Calculated properties

PET-MAD-S 1.6 (machine-learned potential) gives Cs2CaI3Cl (Immm) a polycrystalline shear modulus in the Voigt-Reuss-Hill approximation of 6.45 GPa, a polycrystalline Young's modulus (Hill) of 16.62 GPa, a highest zone-center phonon frequency of the computed cell of 257.1 cm^-1, an isotropic Poisson ratio (VRH) of 0.289, a speed of sound (longitudinal, polycrystalline) of 2.427 km/s and a transverse acoustic velocity vT in polycrystalline form of 1.323 km/s.